Simulation summary

Calculations on an O vacancy with added 2 H near the interface of HfO2/SiO2 on Si(001) (0.1 Å into the amorphous SiO2 from interface 1, the upper (001) face of Si against SiO2) with HSE06 (remark: one site in one model; a metastable level; the passivant doesn't stay bonded at the defect; this method missed its lab check) yield a thermodynamic transition level ε(+2/+1) relative to the Si valence band maximum of 0.09 eV.
Calculations on a single O atom inserted into amorphous Ru72B28 (in one cell, at the most stable site, with nearby atoms Ru 2.02, Ru 2.06, Ru 2.08, Ru 2.24 Å away, without zero-point energy) with RPBE on rescaled r2SCAN geometries (remark: not checked against measurements; a most stable site has a host atom moved to another place, and a lower one may have been missed; a learned potential made the glass) yield an energy change per atom on dissolving from triplet O2 gas into the most stable site of -0.42 eV.
With r2SCAN+rVV10, we obtain for an unsupported (211) nanosheet comprising 5 cationic layers of antipolar Pbca-Hf0.5Zr0.5O2 (indexed on a 10.0 × 5.2 × 5.1 Å cell, Hf and Zr in alternate planes, at -1.5% biaxial strain, bare) (remark: not checked against measurements) a mean cation–O bond length for 2-coordinate O on the lower-vacuum-level side of 1.99 Å, a mean Bader (AIM) charge per O atom bonded to 2 cations at the face whose vacuum level lies lower of -1.26 e, a mean cation–O bond length for 3-coordinate O on the lower-vacuum-level side of 2.14 Å, a mean Bader (AIM) charge per O atom bonded to 3 cations at the face whose vacuum level lies lower of -1.33 e, a mean cation–O bond length for 4-coordinate O on the lower-vacuum-level side of 2.17 Å and a mean Bader (AIM) charge per O atom bonded to 4 cations at the face whose vacuum level lies lower of -1.34 e.
With r2SCAN+rVV10, we obtain for the etch step (*Ge)SiI3 + HCl(g) → *GeH + SiI3Cl(g) (HCl breaking the last Si-Ge back bond) on slab of Ge(111) whose top-layer atoms are each capped with one H (1.25 nm² cell) a new Ge-H bond length in the product of 1.54 Å.
With r2SCAN ΔSCF on r2SCAN+rVV10 geometries, we obtain for an F atom (bonded to Zr of the surface) of the adsorbed product of the step WF5* → WF4* + F* (earlier: WF6 dissociates at its bond to F) on clean (-111) face of ZrO2 in the monoclinic phase (coverage 0.75 per nm²) (remark: not checked against measurements; the product may have lower forms) a F 1s core-level shift (CLS) from the line of F bound to W in gas-phase WF6 of -4.66 eV, a F 1s binding-energy shift excluding final-state relaxation, relative to F bound to W in gaseous WF6 of -3.21 eV and a final-state component ΔE_final of the F 1s shift from F bonded to W in WF6 gas of -1.45 eV.
With HSE06 on r2SCAN geometries, we obtain for an O atom (bonded to 1 In and 2 Ga at 1.81 to 2.17 Å) in a-InGaZnO (In:Ga:Zn = 2:3:1) (defect-free, quenched sample 5) (remark: such values missed their lab check; a learned potential made the glass) a ¹⁷O quadrupolar coupling constant C_Q of 6.12 MHz.
With LAK on r2SCAN geometries, we obtain for a-InGaO (In:Ga = 2:1) (defect-free) (remark: such values missed their lab check; a learned potential made the glass) an average magnitude of the ⁷¹Ga quadrupole coupling constant C_Q, maximum of 8 quenched samples of 19.5 MHz and a 1σ scatter of the mean quadrupole coupling constant magnitude C_Q of ⁷¹Ga over 8 quenched samples of 1.5 MHz.
With r2SCAN, we obtain for tungsten at the coincidence-lattice interface of iridium (111) with the nitrogen-terminated (111) face of TiN (one solute atom per 1.02 nm², matched at 16:13 surface cells, rotated by 13.9°, TiN strained by 0.8% and 0.8%) (remark: this method missed its lab check; an idealized interface, with no sites tried inside the TiN) a free-surface minus interface segregation energy per solute atom (Rice-Wang, negative = embrittling), with the solute on the TiN fracture surface of 1.60 eV and an areal change in work of separation caused by the solute (negative if embrittling), solute on the TiN fracture surface of 0.25 J/m2.
With RPBE//rev-vdW-DF2, we obtain for Al(CH3)3 on Ru(0001) with 9.8 preadsorbed O atoms per nm² (1.02 nm² cell) (remark: the same calculation in rev-vdW-DF2 missed its lab check on clean surfaces; an adsorbed state may be short-lived) an adsorption energy E_ads (negative = bound) of 0.29 eV and a change in adsorption energy relative to the clean surface (positive = weaker binding) of 0.65 eV.
Calculations on a H_i center in cubic GaSb (charge -1, no free-carrier scattering, 1e20 defects/cm³) with PBEsol (partly with r2SCAN force constants) + T-matrix and Boltzmann transport (remark: the same calculation in r2SCAN missed its lab check on dopants that give free carriers; the defect's scattering is probably a little low; from a small supercell, whose images affect the defect strongly; the host's gap nearly or wholly closes in this functional) yield a LTC at room temperature with the defect modelled as massless and altering only the interatomic force constants of 14.9 W/(m·K).
Calculations on aqueous [WO2(C2HO4)(C2O4)(H2O)]⁻ (distorted octahedral, singlet, ligand bound by 3 carboxyl O, protonated at carboxyl O; ligand, in any protonation state: oxalate) with B3LYP-D4/C-PCM with no outer waters yield a d_min(W–O_carboxyl) of 2.017 Å, a longest W–O(carboxyl) bond length of 2.138 Å, a shortest W=O bond length of 1.725 Å, a longest W–O(oxo) distance of 1.734 Å and a W–O(H2O) bond length of 2.340 Å.
With r2SCAN+rVV10//rev-vdW-DF2, we obtain for ScI3* + H* → ScI2* + HI* on Al/Sc-terminated Al3Sc(111) with 10.3 H/nm² precoverage (1.16 nm² cell) (remark: the same calculation in rev-vdW-DF2 missed its lab check on clean surfaces' barriers; the path's real top is probably higher; only an estimate, as no saddle converged) a barrier height from the separately adsorbed reactants of 2.54 eV.